DFT results

SiH(NMe2)3 adsorbed on dried amorphous SiO2, with strained, exposed Si and 1.4 free OH per nm², not dissociated, surface concentration 0.69E14 cm-2 | r²SCAN+rVV10 (remark: this method missed its lab check; one small patch, and a learned potential made the glass; the surface is metastable, as it has a lower form; at best metastable, as a reacted form is lower in r2SCAN+rVV10) | E_ad (negative values indicate attraction to the surface) -1.73 eV
NH₂/NH-terminated amorphous Si₃N₄ (4.3 NH₂/nm², 4.3 NH/nm²), reaction [CHO2]* + Ru(EtCp)2 → EtCp* + [CHO2]Ru(EtCp) (Ru(EtCp)2 = bis(ethylcyclopentadienyl)ruthenium) at a full inhibitor layer of HCOOH (bound by HCOOH + NH2* → CHO2* + NH3; 4.3 per nm²), less one molecule per cell,, 1.16 nm² supercell | rev-vdW-DF2//r²SCAN+rVV10 (remark: not checked against measurements; its edge-sharing tetrahedra may be unusually reactive; one patch of a glass that a learned potential made; the slab has a lower form) | reaction energy to the adsorbed products, relative to the separated reactants 2.21 eV | reaction energy from the separated reactants to the separated products 2.63 eV
OH-covered Cu₂O(100) (5.6 bridging OH per nm²), a model for native Cu oxide, reaction O-H* + Hf(NEtMe)4 → O-Hf(NEtMe)3* + HNEtMe (Hf(NEtMe)4 = tetrakis(ethylmethylamido)hafnium), 1.43 nm² supercell | r²SCAN+rVV10 | bond distance of the new Hf-O bond in the final state 1.97 Å
monoclinic HfZrO₄ (space group Pc), tungsten replacing hafnium next to a zirconium vacancy defect, polar orthorhombic phase, Hf and Zr in alternate (001) planes, charge -2, atom: O with 1 W at 1.83 Å, 1 Hf at 2.34 Å and 1 Zr at 2.39 Å, 1.8 Å from the defect | PBEsol ΔSCF on r²SCAN geometries (remark: such values missed their lab check) | O 1s binding energy shift with respect to the corresponding site in the pristine bulk 0.71 eV | ΔE_B(O 1s) relative to the perfect-crystal O site average 0.48 eV
pre-reactive complex of MoO₂Br₂ and C₆H₅OH leading to MoO(OC₆H₅)(OH)Br₂ in the gas phase, singlet; second reactant: a molecular model of a phenolic hydroxyl; surface modeled: an oxidised carbon mask, or a resist | ωB97X-D3(BJ) | ΔS(298 K, 1 bar) relative to separated reactants -166.8 J/(mol K) | sum of Hirshfeld charges on the atoms of the first reactant -0.10 e
gas-phase dissociative ionization e⁻ + SiMe3I → SiMe2I + CH3⁺ + 2 e⁻ | B2GP-PLYP-D3(BJ)//ωB97X-D3(BJ) (remark: not checked against measurements) | minimum energy thermochemically required for the reaction at 0 K 13.55 eV
a-InGaZnO₄ at a low density of 5.24 g/cm³, O atom (bonded to 2 Ga and 1 Zn; 2.97 Å from the defect) at an O vacancy (charge +2; the missing O was bonded to 2 Ga and 1 Zn; nearest metals Zn at 2.8 Å, Ga at 3.0 Å, Ga at 3.1 Å, Ga at 3.1 Å and Zn at 3.1 Å) | HSE06 on r²SCAN geometries (remark: such values missed their lab check; a learned potential made the glass; includes a lasting rearrangement of the glass) | ¹⁷O quadrupolar coupling constant C_Q 4.53 MHz
Langmuir–Hinshelwood step Al(CH₃)₃I* + MoO₂I* → Al(CH₃)₂I* + MoO₂(CH₃)I* on Mo(321) | harmonic transition-state theory on r²SCAN+rVV10//rev-vdW-DF2 (remark: the same calculation in rev-vdW-DF2 missed its lab check on barriers; only an estimate, as no saddle converged; further bonds break past the saddle) | log10 of the forward reaction rate per site in s⁻¹ at unit coverages and 200 °C -2.0 | log10 of the forward reaction rate per site in s⁻¹ at unit coverages and 300 °C 0.4 | log10 of the forward reaction rate per site in s⁻¹ at unit coverages and 400 °C 2.1 | log10 of the backward rate constant in site⁻¹ s⁻¹ at 300 °C and unit coverages -10.5
gaseous Ta(SiH3)Cl4, name: tetrachloro(silyl)tantalum | binary-encounter-Bethe (BEB) theory on Hartree-Fock orbitals with an ωB97M-V threshold (remark: not checked against measurements; Hartree-Fock's electronic state may differ from DFT's) | electron-impact ionisation rate coefficient for Maxwellian electrons at kT = 2 eV 3.4e-16 m³/s | electron-impact ionisation rate coefficient for Maxwellian electrons at kT = 3 eV 3.2e-15 m³/s | electron-impact ionisation rate coefficient for Maxwellian electrons at kT = 5 eV 2.4e-14 m³/s | electron-impact ionisation rate coefficient for Maxwellian electrons at kT = 10 eV 1.3e-13 m³/s
monoclinic HfO2 (space group P21/c), S on O's site, on the O site with 3 Hf neighbours at a mean 2.08 Å, net spin 0 μB at charge +6 and 1 μB at charge +5, in a metastable form at charge +5 | DD-r²SCAN (remark: it has rearranged away from the named sites; the same atoms are lower as another defect; one charge is never the lowest (negative U); an unsure charge correction; the carrier changes its orbital on the way; such barriers missed their lab check, and real ones can be far lower) | non-radiative electron-capture barrier by Marcus theory, starting from charge state +6 0.12 eV
mono-H-terminated Si(100)-(2×1) (one H bonded to each dimer atom), etch step (*Si)2SiCl2 → the surface without it + SiCl2(g) (SiCl2 leaving; once the site has reacted with 1 HCl), 1.18 nm² surface cell | r²SCAN+rVV10 (remark: not checked against measurements) | surface reaction energy before product desorption 3.06 eV
bare Ir(111), Hf atom (bonded to 4 N, and to 2 Ir of the surface) of intact adsorbed Hf(NMe2)4, coverage 0.98 per nm² | r²SCAN ΔSCF on r²SCAN+rVV10 geometries (remark: not checked against measurements; less sure for a transition metal in a compound) | core-level Hf 4f7/2 binding-energy shift (relative to Hf bonded to 4 N in gaseous Hf(NMe2)4, after adding the adsorbate-free surface's work function) 0.46 eV | initial-state part of the Hf 4f7/2 shift (relative to Hf bonded to 4 N in gaseous Hf(NMe2)4, after adding the adsorbate-free surface's work function) 2.50 eV | final-state (screening) part of the Hf 4f7/2 shift (relative to Hf bonded to 4 N in gaseous Hf(NMe2)4, after adding the adsorbate-free surface's work function) -2.04 eV
near-interface V_O at the 4H-SiC(112̄0)/SiO₂ interface, layer: amorphous SiO₂, distance from interface 2: 4.0 Å, bonded atoms: 2 Si | TASK (remark: one site in one model; not converged with the cell's size; the same calculation in HSE06 missed its lab check) | defect effective U parameter centered on charge state +1 -0.80 eV
one Rh atom on defect-free freestanding single-layer 1H-MoTe₂ | r²SCAN+rVV10 (remark: not checked against measurements; a trap on the path costs more to leave) | trans-sheet penetration energy barrier measured from the as-landed position 0.82 eV
aqueous cleavage of the Sn-O bond of Sn(OH)3-OSn(OH)2CH3 (a cluster model of a tin-oxo resist) by F⁻, extra explicit waters: 3, etchant: 1 M, path: new group binds to the metal first | ωB97M-V/SMD//B3LYP-D4 (remark: this method missed its lab check; includes the metal's uptake of water; the metal may hold too few waters; forms with a further bridge, which can be much lower, were left out) | reactant-complex free energy at 25 °C, referenced to the free reactants -21.8 kJ mol⁻¹ | G_rel of the Sn–F bond-forming, H-transfer transition state TS1 (25 °C, zero at separated reactants) -8.4 kJ mol⁻¹ | ΔG(separated reactants → intermediate) at 25 °C, with the bond still intact and a new ligand other than water on the metal -69.6 kJ mol⁻¹ | Gibbs free energy of TS2 (Sn–O bond cleavage) relative to the separated reactants at 25 °C -19.1 kJ mol⁻¹ | relative free energy of the product complex (PC) at 25 °C, with the sum of the isolated reactants set to zero -32.5 kJ mol⁻¹
cubic HfN (space group Fm3̄m), vacancy-mediated migration of aluminum, N-site substitutional–vacancy pair, vacancy also on the N site | RPBE on r²SCAN geometries (remark: not checked against measurements; activation energies built on it missed their lab check) | E_m (3D) 2.66 eV | peak energy of the highest impurity–vacancy exchange step, measured from the most strongly bound impurity–vacancy pair 2.66 eV